First-principles data

formula & space group & system & functional & result \\
\hline
TaIrGe & No. 215 & - & r2SCAN+SOC & D(E) averaged from about 0.4 eV below to about 0.4 eV above EF 0.358 states/eV per atom; E − E(F4̄3m ordering) 307.7 meV per atom \\
Zr₄Cu₄Si₃Ge & No. 6 & at the lattice parameters of Zr₄Ir₄Si₃Ge & TM & calculated energy band gap 0.00 eV \\